Q: What does PBEsol on HSE06 geometries give for In on Hf's site next to N on O's site in monoclinic HfO2 in P21/c (charge -1, spin 1/2, on the O site with 3 Hf at a mean 2.08 Å, about C1 symmetry, nucleus: O with 4 Hf at 2.14 to 2.26 Å, 2.99 Å from the atom with the most spin) (remark: this charge is never the stable one)?
A: The isotropic hyperfine interaction with the oxygen-17 nucleus is -3.85 MHz, the ¹⁷O dipolar hyperfine coupling T (A∥ = a_iso + 2T) is -2.62 MHz and the net spin within the atom's Voronoi cell is 0.017 electrons.

Task: estimate the DD-PBE0 on HSE06 geometries result for the Ca_{Al}–Cl_{O} complex in α-alumina (charge +2, spin 1, about C1 symmetry, nucleus: O with 4 Al at 1.87 to 2.24 Å and 1 O at 2.11 Å, with the most spin).
Answer: isotropic hyperfine interaction with the oxygen-17 nucleus -33.2 MHz, ¹⁷O dipolar hyperfine coupling T (A∥ = a_iso + 2T) -48.2 MHz, nuclear quadrupole coupling constant of ¹⁷O -10.1 MHz and net spin within the atom's Voronoi cell 0.588 electrons